Simulation summary

Hf2Ru4SnGe (space group P4/mmm), (113) surface / DFT (r2SCAN) / work function Φ: 4.05 eV
cubic Laves phase ScCo₂(331) slab / DFT (r2SCAN) / work function Φ: 3.50 eV
Hf6N (space group R-3), (2-1-13) surface / DFT (r2SCAN) / work function Φ: 3.89 eV
BaPt₂Au₃(202̄1) slab (space group P6/mmm) / DFT (r2SCAN) / work function Φ: 3.92 eV
HfWC₂(101̄4) slab (space group R3̄m) / DFT (r2SCAN) / work function Φ: 3.53 eV
Nb₂Re(110) slab (space group I4/mmm) / DFT (r2SCAN) / work function Φ: 4.43 eV
Ti₄Ta₂C₅(101̄) slab (space group C2/m) / DFT (r2SCAN) / work function Φ: 3.76 eV
Zr₂TeI₂(0001) slab (space group P6₃/mmc) / r²SCAN+rVV10 / work function Φ: 3.35 eV